First-principles data

HfIr2Zn (Fm-3m) was studied in HISS, where its D(E) averaged from about 0.2 eV below to about 0.2 eV above EF equals 0.043 states/eV per atom.
Cu1 Ir3 Sr2 (R-3m) was studied in SG4, where its D(E) averaged from about 0.2 eV below to about 0.2 eV above EF equals 1.022 states/eV per atom.